DFT results

Within r²SCAN, a Sb–C defect pair (Sb_Si–C_Si) in Si (net magnetization 0 μB (q = +1), 1 μB (q = 0)) (remark: the pair isn't bound at some charges; this method missed its lab check) is found to have an E(+/0) - E_VBM of 0.67 eV and an E_CBM - E(+/0) of 0.10 eV. The reaction Al-O + H2 → Al-H + H-O of one molecule with one Al-O bond in a-Al3O3N (at one 1.79 Å bond picked as typical, with the attacked Al bonded to 2 O and 2 N, and the leaving O to 3 Al at angles of 119° and 139° to the bond, at the transition state) was studied in r²SCAN+rVV10 (remark: a learned potential made the glass; other bonds change too; the attacked bond doesn't fully break), where its internuclear distance r between the attacked aluminum and the leaving oxygen equals 2.04 Å, its Al–H attack distance (target atom to the attacking atom of the molecule) equals 2.01 Å, its interatomic distance between the reacting molecule's attacking H and the migrating H equals 1.61 Å and its interatomic distance between the departing O and the migrating H equals 0.99 Å. interstitial oxygen near the interfaces of a HfO2/SiO2 bilayer dielectric on Si(110) (1.1 Å into the amorphous HfO2 from interface 3, the second interface of SiO2 with HfO2, bonded to 3 Hf + 1 O at charge 0, bonded to 2 Hf at charge -2) was studied in HSE06 (remark: one site in one model; one charge is only metastable; its depth differs with its charge; this method missed its lab check), where its ε(-1/-2) − E_VBM, Si equals -0.66 eV, its EC − Et (-1/-2, Si) equals 1.79 eV, its (-1/-2) charge transition level above the a-HfO2 VBM equals 1.96 eV, its (-1/-2) charge transition level below the CBM of amorphous HfO2 equals 3.59 eV, its (-1/-2) charge transition level above the a-SiO2 VBM equals 2.58 eV and its (-1/-2) charge transition level below the CBM of amorphous SiO2 equals 4.89 eV. A surface O atom (bonded to 3 Al, and to Al of the adsorbate; 2.7 Å below the adsorbate-free surface's top heavy atom) beside the adsorbed product of the step O-H* + AlMe2(OiPr) → O-AlMe(OiPr)* + CH4 on chlorinated (0001) surface of α-Al2O3 carrying 5.1 terminal (singly bonded) Cl and 5.1 bridging OH per nm² (θ = 0.73 nm⁻²) was studied in r²SCAN ΔSCF on r²SCAN+rVV10 geometries (remark: its lab check passed, but had no case like this; the product may have lower forms), where its binding energy Eb of the oxygen 1s level with respect to the vacuum level of the surface without adsorbates (calibrated to one measured line) equals 538.21 eV, its O 1s binding energy shift relative to the substrate peak equals 0.09 eV, its initial-state contribution to the O 1s core-level shift relative to the substrate peak equals 0.23 eV and its O 1s final-state shift vs. the substrate line equals -0.14 eV. Within rev-vdW-DF2, the band of the C-N stretch of NH bonded to C and two Mo (mixed with the bend of CH bonded to two C and two Mo; one mode per cell) at the reacting site after the step aniline → NHPh* + H* (aniline dissociates at a bond to H) on Mo(110) with no preadsorbed species (in-plane cell area of 1.1 nm²) (remark: the product may have lower forms) is found to have a mean length of the bonds involved in the stretch of 1.412 Å. H in an interstitial position (H_i) in cubic AsB (F-43m, no. 216) (net magnetization 0 μB (q = +1), 1 μB (q = 0)) was studied in DD-r²SCAN (remark: such values missed their lab check), where its Franck–Condon relaxation energy in charge state +1 after a vertical transition from charge state 0 equals 0.20 eV, its dimensionless Huang–Rhys coupling constant S for the defect relaxing in charge state +1 from its charge 0 geometry equals 6.8, its ħΩ (charge +1, +1/0 configuration coordinate) equals 29 meV, its Franck–Condon relaxation energy in charge state 0 after a vertical transition from charge state +1 equals 0.26 eV, its dimensionless Huang–Rhys coupling constant S for the defect relaxing in charge state 0 from its charge +1 geometry equals 8.3 and its ħΩ (charge 0, +1/0 configuration coordinate) equals 31 meV. The ligand transfer F* + ZrCl4 → Cl* + ZrFCl3, which hands Cl to a top La atom (originally bonded to 9 F) on (0001)-oriented LaF3 surface (surface area of 1.33 nm² per cell) was studied in rev-vdW-DF2//r²SCAN+rVV10 (remark: not checked against measurements), where its ΔE_ads before reaction (negative if bound) equals -1.62 eV, its energy of the separated products relative to the separated reactants equals -0.31 eV, its reaction energy before product desorption, relative to the separated reactants equals -1.67 eV and its reaction energy of the product desorption step equals 1.36 eV. Within r²SCAN on HSE06 geometries, Y on Hf's site next to Zr on Hf's site in monoclinic HfO2 (P21/c) (charge +1, spin 1, about C1 symmetry, nucleus: Y with 7 O at 2.16 to 2.37 Å, part of the defect, 2.37 Å from the atom with the most spin) (remark: the isotropic part lacks core polarization) is found to have an isotropic hyperfine constant a of yttrium-89 of 2.43 MHz and a ⁸⁹Y dipolar hyperfine coupling constant T (A∥ = A_iso + 2T) of 0.19 MHz.